{"formula": "Ir Σ19(116) grain boundary", "xc": "PET-MAD (a learned potential)", "grain-boundary energy γGB [J m-2]": 1.54, "GB excess volume [angstrom]": 0.264}
{"formula": "Si⁰ → Si³⁺ → O pathway for Li diffusion at the Si(110)–SiO2 interface (model H, entry 52, Si–Si = 2.31 Å, Si–O–Si = 146°)", "xc": "HSE06 (CP2K, on a learned potential's structure)", "ΔE of the hop [eV]": -0.478, "migration energy barrier [eV]": 0.0708}
{"formula": "Ge migration along the Si⁰-Si¹⁺-O path at the Si(110)/SiO2 interface (model A, entry 10: Si-Si bond length 2.35 Å, Si-O-Si bond angle 135°) under +4.2% strain", "xc": "hybrid DFT (HSE06)", "ΔE of the hop [eV]": 0.287, "migration energy barrier [eV]": 1.30}
{"formula": "P_Si at the a-Ti0.50Si0.50/Si interface (wide sample 6, layer 1, site 5, nearest neighbors: 1 Ti, 4 Si)", "xc": "r²SCAN (VASP, relaxed, k points: 3)", "ΔE_seg (bulk reference) [eV]": -0.431, "ΦBn shift [eV]": -0.0448, "dopant-induced volume change ΔV [Å³]": -4.48}
{"formula": "O/Nb(110) after exposure to 300 L of O2 at 600 K", "xc": "kinetic Monte Carlo on BEEF-vdW (Quantum ESPRESSO)", "oxygen coverage [ML]": 1}
{"formula": "a Σ7(123) grain boundary in W with O in hole 2", "xc": "LDA (VASP, on a learned potential's structure)", "segregation energy per point defect [eV]": -3.01}
{"formula": "O/Rh(111) after exposure to 1000 L of O2 at 250 K", "xc": "kinetic Monte Carlo on PET-MAD (a learned potential)", "oxygen coverage [ML]": 0.73}
{"formula": "Si⁰ → Si²⁺ → O hop of Ne in Si(110)/SiO2 interface model C (entry 10, d_Si-Si = 2.40 Å, θ_Si-O-Si = 135°)", "xc": "PET-MAD (a learned potential)", "formation energy with the atom's chemical potential taken in crystalline Si [eV]": -2.66, "migration energy barrier [eV]": 0.0128}
{"formula": "Σ13(320) Cu grain boundary with S substituted at both the loose and tight sites", "xc": "PET-MAD (a learned potential)", "segregation energy per point defect [eV]": -0.464, "GB excess volume [angstrom]": 1.67}
{"formula": "oxygen chemisorbed on a one-atom-thick magnesium overlayer on the (0001) face of ruthenium at +10 percent strain", "xc": "PET-MAD (a learned potential)", "oxygen adsorption energy (θ = 1/4 ML) [eV]": -5.09, "differential O adsorption energy from 1/4 to 1/2 ML [eV]": -4.95, "differential adsorption energy of oxygen on going from 1/2 to 1 monolayer [eV]": -4.24, "surface-normal vibrational wavenumber of O at 1/4 ML [cm⁻¹]": 364}
{"formula": "Σ3(112) Mo bicrystal with C inserted at grain-boundary interstitial site 1 (2× supercell)", "xc": "PET-MAD (a learned potential, grain ang: 20, relaxed ang: 14)", "segregation energy per point defect [eV]": -1.28, "grain-boundary energy γGB [J m-2]": -0.252, "GB excess volume [angstrom]": 0.295}
{"formula": "oxygen left on a one-atom-thick ruthenium overlayer on the (111) face of platinum by an exposure of 1 L to O2 at 600 K", "xc": "kinetic Monte Carlo on the mean of r²SCAN and BEEF-vdW", "oxygen coverage [ML]": 0.078}
{"formula": "indium impurity occupying silicon site 4 in plane 2, surrounded by 4 Si, at an amorphous Ti0.50Si0.50 contact on silicon (sample 10)", "xc": "r²SCAN (VASP, relaxed, spin orbit: False)", "ΔE_seg (bulk reference) [eV]": -1.11, "ΦBn shift [eV]": 0.270, "dopant-induced volume change ΔV [Å³]": 5.40}
{"formula": "pathway for N(NH2) insertion into the H3Si-SiH3 bond", "xc": "r²SCAN (PySCF)", "insertion barrier relative to separated reactants [kJ/mol]": -8.44, "reaction energy E_rxn [kJ/mol]": -280.81, "attacker singlet/triplet gap [kJ/mol]": 33.61}
{"formula": "a (11-23) grain boundary in Ru with F in hole 1", "xc": "PET-MAD (a learned potential)", "segregation energy per point defect [eV]": -1.88, "grain-boundary energy γGB [J m-2]": 0.533, "GB excess volume [angstrom]": 0.507}
{"formula": "the insertion of Al(NH2) into H3Ge-NHSiH3", "xc": "HSE06 (PySCF, grid: 75x302, spin orbit: False)", "complex binding energy [kJ/mol]": 19.18, "insertion barrier relative to separated reactants [kJ/mol]": 18.99, "reaction energy E_rxn [kJ/mol]": -212.30}
{"formula": "B for Si in the film (site 5, with 7 Ti and 1 Si as neighbours) at a contact of amorphous Ti0.50Si0.50 on Si, sample 9", "xc": "r²SCAN (VASP, relaxed)", "ΔE_seg (bulk reference) [eV]": 0.0712, "ΦBn shift [eV]": -0.0164, "dopant-induced volume change ΔV [Å³]": -5.41}
{"formula": "Na migration along O–Pb–O (Pb substituting for Si⁴⁺) in amorphous SiO2 (model D, site 17, Si–O–Si angles 116° and 177°)", "xc": "hybrid DFT (HSE06)", "formation energy with the atom's chemical potential taken in crystalline Si [eV]": -5.21, "ΔE of the hop [eV]": 0.281}
{"formula": "O/Be(0001) (ε = -4.5%)", "xc": "HSE06 (our DFT code, free layers: 2, k points: 12, layers: 4)", "oxygen adsorption energy (θ = 1/4 ML) [eV]": -3.57, "differential O adsorption energy from 1/4 to 1/2 ML [eV]": -2.94, "differential adsorption energy of oxygen on going from 1/2 to 1 monolayer [eV]": 0.632, "change in surface work function upon adsorption of 1/4 ML [eV]": 0.41}
{"formula": "oxygen adsorbed on +2%-strained Pt(111) after dosing 300 L O2 at 600 K", "xc": "PET-MAD (a learned potential)", "differential adsorption energy of atomic oxygen at the coverage reached [eV]": -1.22, "average E_ads of O [eV]": -1.83}
{"formula": "Mg migration in the +2 charge state along O-Si⁴⁺-O in a-SiO2 (model A, around site 40, Si-O-Si angles 128° and 128°)", "xc": "HSE06 (CP2K, on relaxed structures, mesh: 1)", "E_f (relative to the atom in c-Si and the same-charge host) [eV]": -12.2, "ΔE of the hop [eV]": 0.840}
{"formula": "C-doped Cu Σ5(310) GB (interstitial site 1)", "xc": "LDA (SIESTA, on a learned potential's structure, single-ζ)", "specific resistance AR [fΩ m²]": 0.6188}
{"formula": "antimony dopant replacing germanium at site 3 of atomic plane 4 (coordinated by 3 Ge and 1 Si) at the interface between Si0.5Ge0.5 and amorphous Ti0.50(Si,Ge)0.50, sample 3", "xc": "r²SCAN (VASP, relaxed)", "ΔE_seg (bulk reference) [eV]": -0.6, "ΦBn shift [eV]": -0.637, "dopant-induced volume change ΔV [Å³]": 11.7}
{"formula": "O-covered Al–Mo–Al(111) surface", "xc": "the mean of r²SCAN and BEEF-vdW", "oxygen adsorption energy (θ = 1/4 ML) [eV]": -4.18, "differential O adsorption energy from 1/4 to 1/2 ML [eV]": -4.46, "differential adsorption energy of oxygen on going from 1/2 to 1 monolayer [eV]": -5.19, "change in surface work function upon adsorption of 1/4 ML [eV]": 0.05, "surface-normal vibrational wavenumber of O at 1/4 ML [cm⁻¹]": 375, "energy cost of switching the first and second atomic layers with O on the surface [eV atom⁻¹]": 0.99}
{"formula": "a Σ19(331) grain boundary in Ir with Si in hole 1", "xc": "PET-MAD (a learned potential)", "segregation energy per point defect [eV]": -1.03, "grain-boundary energy γGB [J m-2]": 0.287, "GB excess volume [angstrom]": 0.794}
{"formula": "interstitial Ga in the amorphous film of an a-Ti0.50(Si,Ge)0.50/Si0.5Ge0.5 contact (site 1, 3 Ge and 2 Si neighbors, sample 15)", "xc": "r²SCAN (VASP, relaxed)", "ΔE_seg (bulk reference) [eV]": -0.542, "ΦBn shift [eV]": -0.245, "dopant-induced volume change ΔV [Å³]": 6.65}
{"formula": "Si³⁺–O–C migration path of Si (C-substituted Si⁴⁺ site) in Si(110)–SiO2 interface structure D strained by +4.0% (across 32, θ(Si–O–Si) = 178°)", "xc": "PET-MAD (a learned potential)", "formation energy with the atom's chemical potential taken in crystalline Si [eV]": 2.52, "ΔE of the hop [eV]": -1.62}
{"formula": "O/Cu(111) (ε = +6%)", "xc": "HSE06 (VASP)", "oxygen adsorption energy (θ = 1/4 ML) [eV]": -1.23, "differential O adsorption energy from 1/4 to 1/2 ML [eV]": -0.262, "differential adsorption energy of oxygen on going from 1/2 to 1 monolayer [eV]": 1.30, "change in surface work function upon adsorption of 1/4 ML [eV]": 0.93}
{"formula": "pathway for AlF insertion into the H3Si-SnH3 bond", "xc": "CCSD(T) (PySCF, basis: jun-cc-pV(T+d)Z)", "insertion barrier relative to separated reactants [kJ/mol]": 108.48, "reaction energy E_rxn [kJ/mol]": -61.64}
{"formula": "(10-11) grain boundary in Ru with interstitial C at site 3 and substitutional C at the tight site", "xc": "PET-MAD (a learned potential, grain ang: 18, relaxed ang: 12)", "segregation energy per point defect [eV]": -0.537, "grain-boundary energy γGB [J m-2]": -0.908, "GB excess volume [angstrom]": 1.00}
{"formula": "reaction of F3Si–OSiF3 with HF and CH3OH", "xc": "CCSD(T) at the basis limit", "energy barrier [eV]": -0.118, "ΔE_rxn [eV]": -0.150}
{"formula": "Σ3(112) grain boundary in W with P in hole 1 and S for its roomy atom and Cl for its tight atom, in a 3-fold cell", "xc": "PET-MAD (a learned potential)", "segregation energy per point defect [eV]": -1.28, "GB excess volume [angstrom]": 1.18}